Computed values

According to r2SCAN meta-GGA, the (022̄1) surface plane of Ti₃Cr₂Tc₂ intermetallic (R3̄m) has a work function φ of 3.72 eV. According to r2SCAN meta-GGA, the (210) surface plane of tantalum iridium germanide (TaIrGe) (Pnma) has a work function φ of 4.61 eV.